HISS predicts that tungsten on the gallium site near the interface of a-HfO2 on a-InGa3Zn2O8 (0.9 Å from interface 2 in a-InGa3Zn2O8, coordinated by 4 O) (remark: one site in one model; a metastable level in HSE06; the glass itself may hold the carrier) has a thermodynamic charge-state transition energy (+1/0) measured from the valence band top of amorphous InGa3Zn2O8 of 3.78 eV.